First-principles data

1. unsupported 6-cation-layer ZrO2 (-111) slab cleaved from the monoclinic P21/c phase, bare, doped with 2 N for O and 1 O vacancy per 44 Å² cell, dopants in the second cation layer: r2SCAN+rVV10 (remark: not checked against measurements; includes a move of the O vacancy to the surface) mean bond-vector displacement upon doping in cation plane 1 from the face nearest the dopants 0.82 Å, mean bond-vector displacement upon doping in cation plane 2 from the face nearest the dopants 0.35 Å, mean bond-vector displacement upon doping in cation plane 3 from the face nearest the dopants 0.15 Å, mean bond-vector displacement upon doping in cation plane 4 from the face nearest the dopants 0.08 Å, mean bond-vector displacement upon doping in cation plane 5 from the face nearest the dopants 0.04 Å, mean bond-vector displacement upon doping in cation plane 6 from the face nearest the dopants 0.03 Å
2. self-supporting (101)-cut sheet of tetragonal anatase (I41/amd) TiO2 made up of 6 layers of cations, 1 Si (on Ti) per 39 Å² 2×1 cell, clean faces, dopants in the first cation layer: r2SCAN+rVV10 (remark: not checked against measurements) mean bond-vector displacement upon doping in cation plane 1 from the face nearest the dopants 0.15 Å, mean bond-vector displacement upon doping in cation plane 2 from the face nearest the dopants 0.04 Å, mean bond-vector displacement upon doping in cation plane 3 from the face nearest the dopants 0.01 Å, mean bond-vector displacement upon doping in cation plane 4 from the face nearest the dopants 0.00 Å, mean bond-vector displacement upon doping in cation plane 5 from the face nearest the dopants 0.00 Å, mean bond-vector displacement upon doping in cation plane 6 from the face nearest the dopants 0.00 Å
3. substrate-free TiO2 film (tetragonal rutile, P42/mnm) with (110) orientation and 6 layers of cations, 2×1 cell, bare, Al–F codoped (1 Al for Ti, 1 F for O) per 38 Å² cell, dopants in the second cation layer: r2SCAN+rVV10 (remark: not checked against measurements) mean bond-vector displacement upon doping in cation plane 1 from the face nearest the dopants 0.06 Å, mean bond-vector displacement upon doping in cation plane 2 from the face nearest the dopants 0.13 Å, mean bond-vector displacement upon doping in cation plane 3 from the face nearest the dopants 0.07 Å, mean bond-vector displacement upon doping in cation plane 4 from the face nearest the dopants 0.04 Å, mean bond-vector displacement upon doping in cation plane 5 from the face nearest the dopants 0.02 Å, mean bond-vector displacement upon doping in cation plane 6 from the face nearest the dopants 0.01 Å